DFT results

PBE predicts that BaSrMg$_{4}$Bi$_{4}$ [P-3m1] (+2.4% uniaxial deformation along [1-100], cell otherwise fixed) has a mean distance to the nearest neighbour of 3.101 Å, a shortest distance from Ba to its first shell of neighbours of 3.607 Å and a longest distance from Ba to its first shell of neighbours of 3.640 Å.
PET-OMAD-S (machine-learned potential) predicts that Ga3As2Bi [I-4m2] (remark: without LO-TO splitting) has a top optical phonon of 239 cm⁻¹.
r²SCAN gives Cu2ScAlO4 [P-3m1] a mean electron mass of 0.61 electron masses.
Experiment gives Au (fc cubic, Fm-3m) a density of 19.3 g/cm³ (293 K). PBE gives bcc gold a density of 18.21 g/cm³, a mean distance to the nearest neighbour of 2.857 Å, a lattice constant a of 3.299 Å and a mean distance from the Au site to its 8 nearest neighbours of 2.857 Å.
r²SCAN gives NbVO$_{5}$ [Cm] (-1.2% (001) biaxial strain) a lattice constant a of 12.13 Å, a lattice constant b of 3.659 Å, a lattice constant c of 4.097 Å, a density of 4.089 g/cm³, a mean distance to the nearest neighbour of 1.752 Å and a shortest distance from O to its first shell of neighbours of 1.580 Å.
PBEsol predicts that a sheet of SnSb$_{2}$Te$_{4}$ has a mean in-plane Young's modulus of the sheet of 77.91 N/m.
In the lab, LaB6 (Pm-3m) shows a formation enthalpy of -400.4 kJ/mol (298 K, solution calorimetry in Pt). PBEsol gives lanthanum hexaboride (LaB$_{6}$) [Pm-3m] an energy of formation of -0.56 eV per atom.
PBE predicts that Ta3NbO10 [Pm] (-3.6% biaxial strain in the (010) plane, other dimensions held) has a theoretical band gap of 2.10 eV.